Computed values

[r2SCAN+rVV10] HfO2:Nd (6.25 cat%) in the monoclinic P21/c phase with compensating V_O on 1.56% of sites, coherent with the (001) plane of the polar phase at -2% biaxial strain, in its own most stable orientation, one SQS supercell (Hf30Nd2O63): average effective coordination number of Nd = 6.1, mean Nd bond length = 2.302 Å, average effective coordination number of Hf = 6.6, mean Hf bond length = 2.108 Å, average effective coordination number of O = 3.3, mean O bond length = 2.113 Å
[r2SCAN+rVV10] Nd-doped orthorhombic Pbcn HfO2 with 6.25% of cation sites doped and charge-compensating O vacancies on 1.56% of O sites, zero external stress, random alloy modelled by one Hf30Nd2O63 SQS: average effective coordination number of Nd = 5.9, mean Nd bond length = 2.335 Å, average effective coordination number of Hf = 5.7, mean Hf bond length = 2.079 Å, average effective coordination number of O = 2.8, mean O bond length = 2.085 Å
[r2SCAN+rVV10] tetragonal (P42/nmc) ZrO2 with Nd on 6.25% of the cation sites and compensating vacancies on 1.56% of the O sites, stress-free, one quasi-random Zr30Nd2O63 cell: average effective coordination number of Nd = 7.9, mean Nd bond length = 2.389 Å, average effective coordination number of Zr = 6.7, mean Zr bond length = 2.154 Å, average effective coordination number of O = 3.4, mean O bond length = 2.165 Å
[r2SCAN+rVV10] HfO2:Nd (18.8 cat%) in the monoclinic P21/c phase with compensating V_O on 4.69% of sites, zero external stress, random alloy modelled by one Hf26Nd6O61 SQS: average effective coordination number of Nd = 6.5, mean Nd bond length = 2.356 Å, average effective coordination number of Hf = 6.3, mean Hf bond length = 2.119 Å, average effective coordination number of O = 3.2, mean O bond length = 2.141 Å
[r2SCAN+rVV10] TiO2 in the rutile structure with Nd on 2 of the Ti sites and 1 O site left vacant in 12 formula units, most stable of the configurations tested, unstressed, P1 space group (remark: not checked against measurements; the rutile cell is partly reconstructed; the rutile cell can't hold a distortion that may lower it): effective CN of Nd atoms = 6.5, largest Nd displacement magnitude u_max from ideal positions = 0.89 Å, largest O displacement magnitude u_max from ideal positions = 0.99 Å
[r2SCAN+rVV10] polar orthorhombic (Pca21) ZrO2 with Nd on 6.25% of the cation sites and compensating vacancies on 1.56% of the O sites, (001) film at +2% biaxial strain, one quasi-random Zr30Nd2O63 cell: average effective coordination number of Nd = 6.5, mean Nd bond length = 2.367 Å, average effective coordination number of Zr = 6.4, mean Zr bond length = 2.152 Å, average effective coordination number of O = 3.3, mean O bond length = 2.159 Å